Calculated properties

When arsenic substituting for phosphorus (As_{P}) (site 2 of 5) in SbP5 (Cm, no. 8) (1 in 30) is calculated with r2SCAN+D3(BJ), the a-axis length is 13.17 Å, the lattice constant b is 3.510 Å, the unit cell dimension c is 5.667 Å, the mean distance between the dopant and its 3 nearest neighbours is 2.398 Å and the volumetric strain based on volume per atom is 0.971 %.

When tin substituting for aluminum (Sn_{Al}) in Ga3AlPAs3 (Pc, no. 7) (1 in 4) is calculated with r2SCAN, the a-axis length is 6.941 Å, the lattice constant b is 6.927 Å, the unit cell dimension c is 6.926 Å, the mean distance between the dopant and its 4 nearest neighbours is 2.665 Å and the volumetric strain based on volume per atom is 1.589 %.

When tungsten substituting for niobium (W_{Nb}) in TiNbSi4 (C2/m, no. 12) (25% W) is calculated with r2SCAN, the a-axis length is 13.82 Å, the lattice constant b is 3.515 Å, the unit cell dimension c is 7.150 Å, the mean distance between the dopant and its 10 nearest neighbours is 2.672 Å and the volumetric strain based on volume per atom is -0.702 %.

When gallium substituting for iron (Ga_{Fe}) in Ba3FeO4 (R-3c, no. 167) (1 in 4) is calculated with r2SCAN, the a-axis length is 7.867 Å, the unit cell dimension c is 16.87 Å, the mean distance between the dopant and its 3 nearest neighbours is 1.825 Å and the volumetric strain based on volume per atom is 0.136 %.

We ran r2SCAN on P substituting for As in Pd3As (P1) (1 in 8) and found that its a-axis length is 4.820 Å, its lattice constant b is 7.487 Å, its unit cell dimension c is 7.491 Å, its mean distance between the dopant and its 9 nearest neighbours is 2.491 Å and its volumetric strain based on volume per atom is -0.722 %.

When an isolated sheet of Bi2O2BrI is calculated with r2SCAN, the a-axis length is 3.960 Å and the vertical distance between the top and bottom atoms is 5.933 Å.

When rubidium substituting for cesium (Rb_{Cs}) in CsCaHF2 (P4/mmm, no. 123) (1 in 8) is calculated with r2SCAN, the a-axis length is 4.516 Å, the unit cell dimension c is 4.548 Å, the mean distance between the dopant and its 12 nearest neighbours is 3.165 Å and the volumetric strain based on volume per atom is -0.604 %.

We ran PBEsol on Li3Si (Immm, no. 71) and found that its a-axis length is 4.334 Å, its lattice constant b is 4.337 Å, its unit cell dimension c is 6.151 Å, its ρ_calc is 1.405 g/cc, its avg. NN distance rNN is 2.657 Å and its average nearest-neighbor distance around Si (CN = 8) is 2.658 Å.

We ran PBEsol on Ru2CoCuAl2 (P4/mmm, no. 123) and found that its a-axis length is 2.893 Å, its unit cell dimension c is 8.856 Å, its ρ_calc is 8.482 g/cc, its avg. NN distance rNN is 2.511 Å and its shortest interatomic distance d_min is 2.474 Å.

When selenium substituting for boron (Se_{B}) in alpha-MoB2 (1 in 16) is calculated with r2SCAN, the a-axis length is 3.083 Å, the unit cell dimension c is 3.474 Å, the mean distance between the dopant and its 3 nearest neighbours is 2.036 Å and the volumetric strain based on volume per atom is 9.133 %.

When silver substituting for platinum (Ag_{Pt}) in PtNi2Cu5 (Pbam, no. 55) (1 in 4) is calculated with r2SCAN, the a-axis length is 5.113 Å, the lattice constant b is 10.21 Å, the unit cell dimension c is 3.597 Å, the mean distance between the dopant and its 12 nearest neighbours is 2.594 Å and the volumetric strain based on volume per atom is 0.351 %.

When Mg5ZnO6 (P4/mmm) is calculated with HSE06, the a-axis length is 2.981 Å and the unit cell dimension c is 12.64 Å.

When Na substituting for Ba in BaMgTe2O7 (Ama2) (1 in 4) is calculated with r2SCAN, the a-axis length is 5.564 Å, the lattice constant b is 15.32 Å, the unit cell dimension c is 7.329 Å, the mean distance between the dopant and its 10 nearest neighbours is 2.929 Å and the volumetric strain based on volume per atom is 0.099 %.

We ran PBEsol on lead substituting for aluminum (Pb_{Al}) (next to 2 Al and 10 Ni) in Ni13Al3 (Amm2, no. 38) (1 in 6) and found that its a-axis length is 5.101 Å, its lattice constant b is 8.082 Å, its unit cell dimension c is 8.652 Å, its mean distance between the dopant and its 12 nearest neighbours is 2.619 Å and its volumetric strain based on volume per atom is 2.865 %.

When Rb2NbBr2I4 (C2/m) is calculated with r2SCAN, the a-axis length is 10.42 Å, the lattice constant b is 11.78 Å, the unit cell dimension c is 7.767 Å, the ρ_calc is 4.372 g/cc, the avg. NN distance rNN is 2.917 Å and the lattice parameter β (conventional cell) is 132.1 deg.

When Hf substituting for Co in Co3Si (P63/mmc) (1 in 18) is calculated with r2SCAN, the a-axis length is 4.989 Å, the unit cell dimension c is 3.967 Å, the mean distance between the dopant and its 12 nearest neighbours is 2.562 Å and the volumetric strain based on volume per atom is 4.856 %.

When bismuth substituting for tungsten (Bi_{W}) (site 3 of 3) in HfW3N2 (P4mm, no. 99) (16.7% Bi) is calculated with r2SCAN, the a-axis length is 3.208 Å, the unit cell dimension c is 7.905 Å and the volumetric strain based on volume per atom is 7.857 %.

When lead substituting for cadmium (Pb_{Cd}) in chalcopyrite CdSiAs2 (1 in 8) is calculated with r2SCAN, the a-axis length is 5.998 Å, the unit cell dimension c is 10.88 Å, the mean distance between the dopant and its 4 nearest neighbours is 2.850 Å and the volumetric strain based on volume per atom is 2.162 %.

We ran r2SCAN on lanthanum substituting for calcium (La_{Ca}) (site 2 of 3) in SrCa6Mg2 (P4/mmm, no. 123) (1 in 24) and found that its a-axis length is 5.288 Å, its unit cell dimension c is 13.18 Å, its mean distance between the dopant and its 12 nearest neighbours is 3.887 Å and its volumetric strain based on volume per atom is -0.246 %.

We ran r2SCAN on Ti2NbRuAl4 (Pmmm, no. 47) and found that its a-axis length is 3.941 Å, its lattice constant b is 3.973 Å and its unit cell dimension c is 7.911 Å.

We ran r2SCAN on Sn3Ge11Si2 (P3m1, no. 156) and found that its a-axis length is 4.107 Å and its unit cell dimension c is 26.98 Å.

When Cs2ZrCl4Br2 (C2/m, no. 12) is calculated with HSE06, the a-axis length is 13.11 Å, the lattice constant b is 7.541 Å, the unit cell dimension c is 6.394 Å, the ρ_calc is 3.462 g/cc, the avg. NN distance rNN is 2.789 Å and the lattice parameter β (conventional cell) is 89.35 deg.

We ran r2SCAN on TiNiAl6 (C2, no. 5) and found that its a-axis length is 8.828 Å, its lattice constant b is 11.62 Å, its unit cell dimension c is 7.652 Å, its ρ_calc is 3.777 g/cc, its avg. NN distance rNN is 2.677 Å and its lattice parameter β (conventional cell) is 115.5 deg.

We ran r2SCAN on Zr4GeP2 (P21/m, no. 11) and found that its a-axis length is 3.738 Å, its lattice constant b is 12.41 Å and its unit cell dimension c is 6.287 Å.

When Ti2TaNbC4 (P4mm, no. 99) is calculated with r2SCAN, the a-axis length is 3.119 Å, the unit cell dimension c is 8.807 Å, the ρ_calc is 8.092 g/cc, the avg. NN distance rNN is 2.148 Å and the shortest interatomic distance d_min is 2.108 Å.

When Y3IrPd2Al3 (P-62m, no. 189) is calculated with r2SCAN, the a-axis length is 7.035 Å, the unit cell dimension c is 4.132 Å, the ρ_calc is 7.057 g/cc, the avg. NN distance rNN is 2.752 Å and the shortest interatomic distance d_min is 2.621 Å.

When SrGe2I6 (C2/m, no. 12) is calculated with r2SCAN+rVV10, the a-axis length is 18.61 Å, the lattice constant b is 4.379 Å, the unit cell dimension c is 8.838 Å, the ρ_calc is 4.677 g/cc, the avg. NN distance rNN is 3.030 Å and the lattice parameter β (conventional cell) is 101.4 deg.

When HfIrCuAl (F-43m, no. 216) is calculated with r2SCAN, the a-axis length is 6.252 Å.

When manganese substituting for tungsten (Mn_{W}) (14-fold site) in TaW7 (Pm-3, no. 200) (3.57% Mn) is calculated with r2SCAN, the a-axis length is 5.066 Å, the mean distance between the dopant and its 14 nearest neighbours is 2.925 Å and the volumetric strain based on volume per atom is -0.854 %.

We ran r2SCAN on chlorine substituting for tellurium (Cl_{Te}) in ScTeS (Cmcm, no. 63) (1 in 12) and found that its a-axis length is 3.947 Å, its lattice constant b is 14.82 Å, its unit cell dimension c is 5.252 Å, its mean distance between the dopant and its 4 nearest neighbours is 2.885 Å and its volumetric strain based on volume per atom is 0.590 %.

We ran HSE06 on InGa3N4 (R3m, no. 160) and found that its a-axis length is 3.265 Å and its unit cell dimension c is 32.19 Å.

We ran r2SCAN on Ni substituting for Al in YPd5Al2 (Fmmm) (1 in 8) (remark: doubtful: a label or description may not fit the structure that was computed) and found that its a-axis length is 5.783 Å and its lattice constant b is 5.782 Å.